DFT results

r2SCAN meta-GGA predicts that K2Pd(SeO4)2 [P-1] has a calculated minimum direct band gap of 2.19 eV.
r²SCAN+rVV10 predicts that Na3TlCl6 [C2, no. 5] has a calculated minimum direct band gap of 3.04 eV and a calculated band gap with SOC of 2.91 eV.
HSE06 hybrid DFT predicts that TlRh(CO3)2 [R-3, no. 148] has a calculated minimum direct band gap of 3.60 eV, a calculated band gap with SOC of 3.58 eV and a calculated Eg^dir (with SOC) of 3.61 eV.
HSE06 hybrid DFT gives In2CrBr8 [C2/m, no. 12] a calculated minimum direct band gap of 2.55 eV.
HSE06 hybrid DFT predicts that TlCd3(CO3)4 [R32, no. 155] has a calculated minimum direct band gap of 1.22 eV and a calculated band gap with SOC of 1.12 eV.
HSE06 hybrid DFT predicts that CsPbErBr6 [P312, no. 149] (remark: 4f levels left out) has a calculated minimum direct band gap of 4.91 eV.
GW (G0W0@r²SCAN) predicts that pyrochlore LHO [Fd-3m, no. 227] has a calculated minimum direct band gap of 6.47 eV, a QP renormalization factor Z_VBM of 0.78, a quasiparticle residue at the bottom of the conduction band of 0.83, a calculated band gap with SOC of 6.40 eV and a calculated Eg^dir (with SOC) of 6.40 eV. Measurements on La2Hf2O7 (Fd-3m) find a band gap of 5.6 eV (film, photoconductivity).
r²SCAN+rVV10 predicts that Na2FeSnS4 [I-4] has a calculated minimum direct band gap of 0.78 eV and a calculated band gap with SOC of 0.71 eV. As measured, NaSn0.5Fe0.5S2 (alloy, trigonal, R-3m) has a band gap of 1.5 eV (powder).
HSE06 hybrid DFT gives (C6H18N2)Cl2 [P-1, no. 2] a calculated minimum direct band gap of 7.06 eV and a calculated band gap with SOC of 6.96 eV.
HSE06 hybrid DFT gives NiTiO3 (nickel titanium trioxide) [P1, no. 1] a calculated minimum direct band gap of 2.98 eV.
HSE06 hybrid DFT predicts that RbTl2InBr6 [R-3] has a calculated minimum direct band gap of 3.90 eV, a calculated band gap with SOC of 3.72 eV and a calculated Eg^dir (with SOC) of 3.85 eV.
r2SCAN meta-GGA predicts that PdTeO4 [P21/c] has a calculated minimum direct band gap of 0.29 eV and a calculated band gap with SOC of 0.25 eV.